DFT results

When triclinic Ir2WO7 (P-1) (compare: mixture) is calculated with BEEF-vdW, the BEEF-vdW formation energy is -1.232 eV per atom, the standard deviation σ_BEEF of the formation energy E_f is 0.285 eV per atom, the spread in the energy relative to the mixture of competing phases is 12 meV per atom and the ensemble probability of stability against decomposition into its competing phases is 0.00 %.
We ran BEEF-vdW on TbInSb2 (P21/m) (compare: mixture) and found that its BEEF-vdW formation energy is -0.540 eV per atom, its standard deviation σ_BEEF of the formation energy E_f is 0.147 eV per atom, its spread in the energy relative to the mixture of competing phases is 61 meV per atom and its ensemble probability of stability against decomposition into its competing phases is 11 %.
When orthorhombic Ti2NiB3 (Pmmm) (compare: mixture) is calculated with BEEF-vdW, the BEEF-vdW formation energy is -0.889 eV per atom, the standard deviation σ_BEEF of the formation energy E_f is 0.069 eV per atom, the spread in the energy relative to the mixture of competing phases is 3 meV per atom and the ensemble probability of stability against decomposition into its competing phases is 0.00 %.
We ran BEEF-vdW on tetragonal Ti2RhCu2Ge2Si2 (P4/nmm) (compare: mixture) and found that its BEEF-vdW formation energy is -0.404 eV per atom, its standard deviation σ_BEEF of the formation energy E_f is 0.135 eV per atom, its spread in the energy relative to the mixture of competing phases is 29 meV per atom and its ensemble probability of stability against decomposition into its competing phases is 0.00 %.
We ran BEEF-vdW on monoclinic Ta3N4 (P2_1/m) (compare: mixture) and found that its BEEF-vdW formation energy is -1.032 eV per atom, its standard deviation σ_BEEF of the formation energy E_f is 0.213 eV per atom, its spread in the energy relative to the mixture of competing phases is 51 meV per atom and its ensemble probability of stability against decomposition into its competing phases is 55 %.
We ran BEEF-vdW on tetragonal Cr5B4 (P-4m2) (compare: mixture) and found that its BEEF-vdW formation energy is -0.429 eV per atom, its standard deviation σ_BEEF of the formation energy E_f is 0.111 eV per atom, its spread in the energy relative to the mixture of competing phases is 10 meV per atom and its ensemble probability of stability against decomposition into its competing phases is 0.00 %.
We ran BEEF-vdW on orthorhombic Hf3Si5 (Cmcm) (compare: mixture) and found that its BEEF-vdW formation energy is -0.593 eV per atom, its standard deviation σ_BEEF of the formation energy E_f is 0.194 eV per atom, its spread in the energy relative to the mixture of competing phases is 54 meV per atom and its ensemble probability of stability against decomposition into its competing phases is 51 %.
When monoclinic BeGa2SiN4 (Pc) (compare: mixture) is calculated with BEEF-vdW, the BEEF-vdW formation energy is -0.761 eV per atom, the standard deviation σ_BEEF of the formation energy E_f is 0.159 eV per atom, the spread in the energy relative to the mixture of competing phases is 6 meV per atom and the ensemble probability of stability against decomposition into its competing phases is 0.00 %.
When trigonal Be3SiB2 (P3_1) (compare: mixture) is calculated with BEEF-vdW, the BEEF-vdW formation energy is -0.027 eV per atom, the standard deviation σ_BEEF of the formation energy E_f is 0.079 eV per atom, the spread in the energy relative to the mixture of competing phases is 29 meV per atom and the ensemble probability of stability against decomposition into its competing phases is 25 %.
We ran BEEF-vdW on monoclinic WRuIr2Pt (P2_1/m) (compare: mixture) and found that its BEEF-vdW formation energy is -0.187 eV per atom, its standard deviation σ_BEEF of the formation energy E_f is 0.052 eV per atom, its spread in the energy relative to the mixture of competing phases is 11 meV per atom and its ensemble probability of stability against decomposition into its competing phases is 0.00 %.
We ran BEEF-vdW on hexagonal Al4SiC4 (compare: mixture) and found that its BEEF-vdW formation energy is 0.010 eV per atom, its standard deviation σ_BEEF of the formation energy E_f is 0.200 eV per atom, its spread in the energy relative to the mixture of competing phases is 5 meV per atom and its ensemble probability of stability against decomposition into its competing phases is 0.00 %.
We ran BEEF-vdW on orthorhombic YW4B (Pmmn) (compare: mixture) and found that its BEEF-vdW formation energy is -0.126 eV per atom, its standard deviation σ_BEEF of the formation energy E_f is 0.020 eV per atom, its spread in the energy relative to the mixture of competing phases is 6 meV per atom and its ensemble probability of stability against decomposition into its competing phases is 0.00 %.